We ran r2SCAN on C at the Σ3 (112)[1-10] symmetric tilt grain boundary (coherent twin) in bcc W (interstitial impurity, 1.36 impurity atoms per nm²) and found that its shortest C-W distance is 2.04 Å, its Bader charge of the C solute is -1.73 e and its expansion normal to the boundary, relative to the clean one is 0.06 Å.